First-principles data

We ran PBEsol on RuAl2 (P-3m1) and found that its density is 5.843 g/cm³, its mean distance to the nearest neighbour is 2.539 Å, its lattice constant a is 2.856 Å, its lattice constant c is 6.235 Å and its mean distance from the Ru site to its 6 nearest neighbours is 2.539 Å. Experimentally, RuAl2 (Fddd) has a density of 6.206 g/cm³ (X-ray). When Fe4HgPb (P-6m2) is calculated with PBEsol, the density is 11.82 g/cm³, the mean distance to the nearest neighbour is 2.558 Å, the lattice constant a is 4.407 Å, the lattice constant c is 5.273 Å and the mean distance from the Fe site to its first shell of neighbours is 2.724 Å. When Zr3Se4Te2 (P-3m1) is calculated with rev-vdW-DF2, the density is 5.841 g/cm³, the mean distance to the nearest neighbour is 2.760 Å, the lattice constant a is 3.809 Å, the lattice constant c is 19.11 Å and the mean distance from the Zr site to its 6 nearest neighbours is 2.761 Å. When Ga2 S4 Zn1 (Cccm, no. 66) is calculated with PBEsol, the density is 4.107 g/cm³, the mean distance to the nearest neighbour is 2.360 Å, the lattice constant a is 6.020 Å, the lattice constant b is 9.675 Å, the lattice constant c is 9.250 Å and the mean distance from the Zn site to its 8 nearest neighbours is 2.819 Å. Experimentally, Ga2 S4 Zn1 (thiogallate, I-4) has a density of 3.8 g/cm³.